{"compound": "H/Si(111) (H-capped everywhere but the reacting site)", "system": "band of the Si-H stretch of SiH bonded to three Si (one mode per cell) at the reacting site after the step GeH4(g) → GeH3* + H* (at two neighbouring top atoms (bare Si and bare Si)), computational cell 1.2 nm² in area", "method": "rev-vdW-DF2", "remark": "not checked against measurements; the product may have lower forms", "IR intensity per cell with the field normal to the surface [km/mol]": 11}
{"compound": "cyclo-CCCH2CH2CH(O)CCHCH2 adsorption structure on Ir(211)", "method": "optB88-vdW//rev-vdW-DF2", "remark": "the same calculation in rev-vdW-DF2 missed its lab check", "energy of formation from H2O(g), CH4(g) and H2(g) [eV]": 6.99}
{"compound": "pristine W(110)", "system": "NH3 adsorbed on a full inhibitor layer of aniline (bound by aniline → C6H6N* + ½ H2; 2.0 per nm²), 1.48 nm² of surface per supercell", "method": "r2SCAN+rVV10", "remark": "the reference surface relaxed to a lower form", "shift in the slab cell's dipole moment caused by adsorption (positive end towards vacuum counted as positive) [e Å]": 0.16, "ΔWF upon adsorption [eV]": -0.19, "ZPVE contribution to the adsorption energy [eV]": 0.12, "harmonic adsorption entropy at 250 °C and 1 bar [J/(mol K)]": -153}
{"compound": "reaction RuOF4(g) + 2 NH3(g) → Ru(s) + N2(g) + H2O(g) + 4 HF(g)", "method": "r2SCAN+rVV10//rev-vdW-DF2", "remark": "this method missed its lab check, putting depositions too far uphill", "ΔEel for the reaction [eV]": -2.89, "reaction free energy at 200 °C with each gas at 1 bar [eV]": -5.01, "reaction free energy at 300 °C with each gas at 1 bar [eV]": -5.41, "reaction free energy at 400 °C with each gas at 1 bar [eV]": -5.81}
{"compound": "H_ad–Ti_W complex, free-standing 2H-phase WS2 single layer", "method": "HSE06", "remark": "the same atoms are lower as another defect; not checked against measurements", "formation energy when neutral (from hcp Ti, H2 gas and bcc W) [eV]": -0.04}
{"compound": "gas-phase ion-pair production with cation rearrangement (e⁻ + GeH3(NiPr2) → GeH3⁻ + NiPr2⁺ + e⁻)", "method": "PBE0-D3(BJ)//ωB97X-D3(BJ)", "remark": "not checked against measurements", "thermochemical reaction threshold ΔE(0 K) [eV]": 6.38}
{"compound": "polar dissociation of an isolated Ti(NH2)3 molecule to Ti(NH2)2⁺ and NH2⁻ by electron impact", "method": "r2SCAN-D4//ωB97X-D3(BJ)", "remark": "not checked against measurements", "thermochemical reaction threshold ΔE(0 K) [eV]": 9.84}
{"compound": "gaseous SiMe3(OPh)", "method": "PBE0-D3(BJ)", "Si-L bond length (L bound through C) [Å]": 1.865, "Si-L bond length (L bound through O) [Å]": 1.671, "IAO partial charge of the central Si atom [e]": 1.39, "QTAIM charge on the central Si [e]": 2.96}
{"compound": "monoclinic CuAl", "space_group": "C2/m", "system": "(111) surface plane, outer planes as cut: Cu/Al/Al/Cu2 at depths of 0.0/0.7/0.8/1.1 Å, axes: 12.1 × 4.1 × 6.9 Å", "method": "RPBE//rev-vdW-DF2", "remark": "not checked against measurements", "surface energy [J m⁻²]": 1.28}
{"compound": "α-cristobalite SiO2(101) with 4.9 OCH3 per nm²", "system": "recoil ejection of CH3 from the surface, recoil: 6.186 eV to whole CH3, direction: outward normal, surface attachment: 1 C-O bond, depth of group's C below highest atom: 1.02 Å, cell: 1.63 nm², temperature: 0 K, one trajectory", "method": "r2SCAN molecular dynamics", "height gain of the CH3 after 6.09 fs [Å]": 0.520, "height gain of the CH3 after 13.88 fs [Å]": 1.05, "height gain of the CH3 after 23.36 fs [Å]": 1.52, "height gain of the CH3 after 38.75 fs [Å]": 2.01, "height gain of the CH3 after 65.75 fs [Å]": 2.50, "height gain of the CH3 after 109.25 fs [Å]": 3.01}
{"compound": "cyclo[CCHCHCHCH] adsorbed on Si-terminated C54-TiSi2(111) precovered with 8.8 Si per nm²", "system": "1.36 nm² cell", "method": "RPBE//rev-vdW-DF2", "remark": "the same calculation in rev-vdW-DF2 missed its lab check on clean surfaces; the surface itself rearranges", "ΔE_ads relative to the clean surface (positive = weaker adsorption) [eV]": -0.01}
{"compound": "initially bare Mo(110), after adsorbing 7.2 Br per nm²", "system": "reaction HBr(g) → Br(surface) + 1/2 H2(g), 0.84 nm² cell", "method": "rev-vdW-DF2//r2SCAN+rVV10", "remark": "r2SCAN+rVV10 missed its lab check", "coverage-averaged reaction energy, 0 → this coverage [eV]": -2.19}
{"compound": "the gas-phase reaction MoCl5(py) → MoCl5 + pyridine", "system": "py: pyridine", "method": "ωB97M-V//PBE0-D3(BJ)", "remark": "this method missed its lab check", "DH_298 (bond dissociation enthalpy) [kJ mol⁻¹]": 106.2, "ΔGr at 298 K and 1 bar [kJ mol⁻¹]": 56, "ΔGr at 500 K and 1 bar [kJ mol⁻¹]": 20, "ΔGr at 700 K and 1 bar [kJ mol⁻¹]": -15}
{"compound": "cubic Cu", "space_group": "Fm-3m", "system": "substitutional Si-P pair (both on Cu sites), 3.70 Å pair in a 108-site cell, parent sites 3.57 Å apart, 4 host atoms common to both first shells", "method": "r2SCAN", "remark": "this method missed its lab check on indium's pairs in Cu and Ag; may not be converged with the k-mesh", "binding energy of the complex (positive if association is favoured) [eV]": -0.014}
{"compound": "gaseous OsI2⁺", "system": "cation of: osmium diiodide", "method": "ωB97M-V//ωB97X-D3(BJ)", "2S+1 (ground state)": 6}
{"compound": "(10-10) face of AlN whose topmost Al atoms each carry one NH2 and whose topmost N atoms each carry one H", "system": "band of the rock of NH2 bonded to Al (mixed with the wag of NH2 bonded to Al; the lower in wavenumber of 2 such; 4 modes per cell) at the reacting site after the step N-H* + HfCl4 → N-HfCl3* + HCl, computational cell 0.9 nm² in area", "method": "HSE06-D3(BJ)", "remark": "not checked against measurements; the product may have lower forms; less sure, as it couples to atoms that were held", "IR intensity per cell with the field normal to the surface [km/mol]": 1.6}
{"compound": "(CF3)2COH⁻ + H dissociation channel of electron attachment to an isolated (CF3)2CHOH molecule", "system": "parent molecule: hexafluoroisopropanol", "method": "CCSD(T)//ωB97X-D3(BJ)", "remark": "not checked against measurements", "thermochemical reaction threshold ΔE(0 K) [eV]": 2.03}
{"compound": "hexagonal GaN", "space_group": "P6_3mc", "system": "non-dissociated basal ⟨a⟩ screw dislocation, Burgers vector 1/3⟨11-20⟩, line along ⟨11-20⟩, core structure: glide set, reconstructed with a double period, dipole array with cores 16 Å apart", "method": "HSE06 on r2SCAN geometries", "remark": "the same calculation in r2SCAN missed its lab check", "core energy relative to the lowest-energy core structure in r2SCAN [eV/Å]": 0.214}
{"compound": "low-density amorphous structure of InGaZnO4 at 4.75 grams per cubic centimetre", "system": "Zn atom (bonded to 4 O at 1.94 to 2.03 Å), pristine, quenched model 4", "method": "HSE06 on r2SCAN geometries", "remark": "such values missed their lab check; a learned potential made the glass", "⁶⁷Zn NMR quadrupolar coupling parameter C_Q [MHz]": 43.2}
{"compound": "orthorhombic V2P", "space_group": "Pnma", "system": "crystal structure from r2SCAN, cell edges b, a, c in order of increasing length", "method": "HSE06 + Boltzmann transport with a constant mean free path", "remark": "the same calculation in r2SCAN missed its lab check", "Hall carrier concentration nH at 295 K (from the magnitude of the mean RH) [×10²² cm⁻³]": 3.60, "μH(295 K) per nm of mean free path [cm²/(V s)]": 1.34}
{"compound": "rutile SnO2", "space_group": "P4_2/mnm", "system": "Si_Sn center, lowest formation energy configuration for each q", "method": "r2SCAN", "remark": "not checked against measurements", "minimum principal component of the elastic dipole tensor for q = 0 (positive = expansive) [eV]": -23.8, "intermediate principal elastic dipole component, charge 0 (sign convention: positive = expansive) [eV]": -17.4, "highest principal component of the elastic dipole tensor, P_max (charge state 0, positive for expansion of the host) [eV]": -15.8}
{"compound": "amorphous In-Ga-Zn oxide (In:Ga:Zn = 3:2:1)", "system": "O atom (bonded to 3 In and 1 Zn; 3.87 Å from the defect) at interstitial H (charge -1; as H on metal; nearest metals In at 1.9 Å, In at 2.0 Å, Ga at 2.8 Å, Ga at 3.0 Å and In at 3.5 Å)", "method": "r2SCAN", "remark": "not checked against measurements; a learned potential made the glass; the structure isn't a minimum in HSE06; usually not the lowest form at this charge; without the cell's charged background, about 0.2 eV higher per unit of positive charge; with the core hole its sign may differ", "O 1s binding energy shift without final-state effects, relative to the O average in the defect-free film [eV]": 0.21, "initial-state ΔBE(O 1s) vs. the same atom without the defect [eV]": -0.24}
{"compound": "HfOsSi", "space_group": "Ima2", "system": "r2SCAN structure, axes c < a < b", "method": "LAK", "ballistic conductance per unit area across the (111) plane [×10¹⁵ S/m²]": 0.241}
{"compound": "tetragonal LaIrGe", "space_group": "I4_1md", "system": "r2SCAN-optimized geometry", "method": "HSE06", "ballistic conductance per unit area across the (001) plane [×10¹⁵ S/m²]": 0.163, "ballistic conductance per unit area across the (100) plane [×10¹⁵ S/m²]": 0.217, "ballistic conductance per unit area across the (110) plane [×10¹⁵ S/m²]": 0.216, "ballistic conductance per unit area across the (101) plane [×10¹⁵ S/m²]": 0.220, "ballistic conductance per unit area across the (111) plane [×10¹⁵ S/m²]": 0.218}
{"compound": "gaseous CH2(SiMe3)2", "system": "name: bis(trimethylsilyl)methane", "method": "binary-encounter-Bethe (BEB) theory on Hartree-Fock orbitals with an ωB97M-V threshold", "remark": "not checked against measurements", "total electron ionization cross section at 70 eV [Å²]": 26.4, "total electron ionization cross section at 100 eV [Å²]": 25.4, "total electron ionization cross section at 200 eV [Å²]": 19.8, "total electron ionization cross section at 500 eV [Å²]": 11.4, "total electron ionization cross section at 1000 eV [Å²]": 6.84}
{"compound": "the gas-phase reaction Ge(OtBu)4 + H2O → Ge(OH)(OtBu)3 + tBuOH", "method": "ωB97M(2)//PBE0-D3(BJ)", "remark": "not checked against measurements; the barrier from the reactants' complex may be much higher", "ΔH‡ (298 K), one step, relative to separated reactants [kJ mol⁻¹]": 86.7}
{"compound": "gaseous TaF5(C2H4)", "system": "name: (ethylene)pentafluorotantalum", "method": "binary-encounter-Bethe (BEB) theory on Hartree-Fock orbitals with an ωB97M-V threshold", "remark": "not checked against measurements; Hartree-Fock's electronic state may differ from DFT's", "electron-impact ionisation rate coefficient for Maxwellian electrons at kT = 2 eV [m³/s]": 4.5e-17, "electron-impact ionisation rate coefficient for Maxwellian electrons at kT = 3 eV [m³/s]": 5.9e-16, "electron-impact ionisation rate coefficient for Maxwellian electrons at kT = 5 eV [m³/s]": 6.2e-15, "electron-impact ionisation rate coefficient for Maxwellian electrons at kT = 10 eV [m³/s]": 4.9e-14}
{"compound": "gas-phase reaction BBr3(PMe3) → BBr3 + PMe3", "method": "a collision-limit estimate on CCSD(T)//PBE0-D3(BJ)", "remark": "not checked against measurements", "upper bound on log10(k∞/s⁻¹) at 200 °C": 2.5, "upper bound on log10(k∞/s⁻¹) at 300 °C": 5.3, "upper bound on log10(k∞/s⁻¹) at 400 °C": 7.3}
{"compound": "gas-phase reaction Ti(iBu)Cl3 → TiHCl3 + Me2C=CH2", "method": "ωB97M-V//PBE0-D3(BJ)", "remark": "not checked against measurements; the saddle lies below the separated products", "single-step enthalpy barrier at 298 K [kJ mol⁻¹]": 110.2, "ΔG‡ (298 K, 1 bar), one step [kJ mol⁻¹]": 113, "ΔG‡ (500 K, 1 bar), one step [kJ mol⁻¹]": 114, "ΔG‡ (700 K, 1 bar), one step [kJ mol⁻¹]": 115}
{"compound": "monoclinic HfO2", "space_group": "P2_1/c", "system": "Cr_Hf center, charge +1, spin 1/2, about C1 symmetry, nucleus: Hf with 7 O at 2.05 to 2.28 Å, 3.32 Å from the atom with the most spin", "method": "HSE06", "remark": "hardly checked against measurements for such a metal; the isotropic part lacks core polarization", "¹⁷⁷Hf isotropic hyperfine parameter a_iso [MHz]": 12.9, "dipolar ¹⁷⁷Hf hyperfine coupling constant T (A∥ = a_iso + 2T) [MHz]": 0.85}
{"compound": "wurtzite Al0.67Sc0.33N doped with 4.17% Y on the cation sites", "system": "σ = 0, monodomain, single SQS configuration, Al30Sc16Y2N48", "method": "PBEsol", "remark": "the same calculation in r2SCAN+rVV10 missed its lab check", "piezoelectric strain coefficient d33 [pm/V]": 35.8, "piezoelectric strain coefficient d31 [pm/V]": -12.7, "piezoelectric strain coefficient d15 [pm/V]": -2.6, "clamped-film piezoelectric coefficient d33,f along c [pm/V]": 16.35}
{"compound": "ZnO", "system": "V_Zn-Si_Zn complex, lowest formation energy configuration for each q", "method": "HSE06", "remark": "not checked against measurements", "lowest principal value of the elastic dipole tensor for q = +1, EF = E_VBM (positive = expansive) [eV]": -1.2, "second-largest principal value of the elastic dipole tensor Pij at q = +1 with the Fermi level at the valence band edge (positive sign for expansion) [eV]": -0.5, "highest principal component of the elastic dipole tensor, P_max (charge state +1, Fermi level at the valence band maximum, positive for expansion of the host) [eV]": 3.2}